Computed values

parallel bilayer of MoSi2N4 in AbBcBbA AbBcBbA stacking, registry given bottom first, anions in caps by optB86b-vdW (remark: not checked against measurements; sensitive to the choice of valence shells) => energy relative to AbBcBbA BcCaCcB stacking 58.05 meV per unit cell, interlayer spacing d (between the facing atomic planes) 3.460 Å